Calculated properties

formula & space group & functional & result \\
\hline
AlPd3Ca2Si4 & P-4m2 & r2SCAN & interband contribution to ε2 at 0.5 eV 64; interband contribution to ε2 at 0.75 eV 46; interband contribution to ε2 at 1 eV 23; interband contribution to ε2 at 1.25 eV 23; interband contribution to ε2 at 1.5 eV 17; interband contribution to ε2 at 2 eV 9.1 \\
Ni12Mg2P7 & P-3 & r2SCAN & interband contribution to ε2 at 0.5 eV 65; interband contribution to ε2 at 0.75 eV 49; interband contribution to ε2 at 1 eV 35; interband contribution to ε2 at 1.25 eV 26; interband contribution to ε2 at 1.5 eV 21; interband contribution to ε2 at 2 eV 17 \\
Ba2Pt4Ga3Al & P-4m2 & r2SCAN & interband contribution to ε2 at 0.5 eV 77; interband contribution to ε2 at 0.75 eV 59; interband contribution to ε2 at 1 eV 38; interband contribution to ε2 at 1.25 eV 26; interband contribution to ε2 at 1.5 eV 17; interband contribution to ε2 at 2 eV 13 \\
Ga3La2 & Cmce & r2SCAN & interband contribution to ε2 at 0.5 eV 51; interband contribution to ε2 at 0.75 eV 31; interband contribution to ε2 at 1 eV 26; interband contribution to ε2 at 1.25 eV 27; interband contribution to ε2 at 1.5 eV 28; interband contribution to ε2 at 2 eV 28 \\
Ru3TaP2 & Pmc2_1 & r2SCAN & interband contribution to ε2 at 3 eV 20; interband contribution to ε2 at 5 eV 11 \\
PdAu2Te6 & P-31m & r2SCAN+rVV10 & interband contribution to ε2 at 3 eV 5.6; interband contribution to ε2 at 5 eV 3.6 \\
Rh3RuLa2Si4 & P-4m2 & r2SCAN & interband contribution to ε2 at 3 eV 11; interband contribution to ε2 at 5 eV 9.2 \\
AlGaCoFe & Pmmm & r2SCAN & interband contribution to ε2 at 0.5 eV 24; interband contribution to ε2 at 0.75 eV 27; interband contribution to ε2 at 1 eV 25; interband contribution to ε2 at 1.25 eV 21; interband contribution to ε2 at 1.5 eV 20; interband contribution to ε2 at 2 eV 16 \\
Ga4InRh5 & P4/mmm & r2SCAN & interband contribution to ε2 at 3 eV 12; interband contribution to ε2 at 5 eV 4.9 \\
FeVB3 & Cmcm & r2SCAN & interband contribution to ε2 at 3 eV 16; interband contribution to ε2 at 5 eV 10 \\
Zn3Pd12Nb & P4/mmm & r2SCAN & interband contribution to ε2 at 3 eV 16; interband contribution to ε2 at 5 eV 5.7 \\
AgNbHf2 & P4/mmm & r2SCAN & interband contribution to ε2 at 3 eV 14; interband contribution to ε2 at 5 eV 11 \\
MoTiB4 & Immm & r2SCAN & interband contribution to ε2 at 3 eV 8.5; interband contribution to ε2 at 5 eV 9.3 \\
In3Zn & R-3m & r2SCAN & interband contribution to ε2 at 3 eV 6.7; interband contribution to ε2 at 5 eV 1.1 \\
Ta3Nb3Ir2 & Pmm2 & r2SCAN & interband contribution to ε2 at 0.5 eV 78; interband contribution to ε2 at 0.75 eV 68; interband contribution to ε2 at 1 eV 60; interband contribution to ε2 at 1.25 eV 41; interband contribution to ε2 at 1.5 eV 42; interband contribution to ε2 at 2 eV 38 \\
Al6AgLa & P4/mmm & r2SCAN & interband contribution to ε2 at 3 eV 22; interband contribution to ε2 at 5 eV 5.0 \\
Al4RhNiSc2 & Amm2 & r2SCAN & interband contribution to ε2 at 0.5 eV 57; interband contribution to ε2 at 0.75 eV 34; interband contribution to ε2 at 1 eV 28; interband contribution to ε2 at 1.25 eV 29; interband contribution to ε2 at 1.5 eV 25; interband contribution to ε2 at 2 eV 16 \\
VTaS & P2_1/c & r2SCAN & interband contribution to ε2 at 3 eV 20; interband contribution to ε2 at 5 eV 9.4 \\
Zn3Rh2Sr2 & C2/m & r2SCAN & interband contribution to ε2 at 3 eV 7.4; interband contribution to ε2 at 5 eV 3.5 \\
Mo6V2Nb & P-1 & r2SCAN & interband contribution to ε2 at 3 eV 23; interband contribution to ε2 at 5 eV 16 \\
TiLaN2 & P4/nmm & r2SCAN & interband contribution to ε2 at 3 eV 4.1; interband contribution to ε2 at 5 eV 7.2 \\
Y3Mg3Ni2 & C2/m & r2SCAN & interband contribution to ε2 at 3 eV 9.9; interband contribution to ε2 at 5 eV 5.2 \\
SnY6Te3S2 & C2/m & r2SCAN+rVV10 & interband contribution to ε2 at 3 eV 6.9; interband contribution to ε2 at 5 eV 7.8 \\
Zn6HfSc2 & P6/mmm & r2SCAN & interband contribution to ε2 at 3 eV 9.3; interband contribution to ε2 at 5 eV 9.7 \\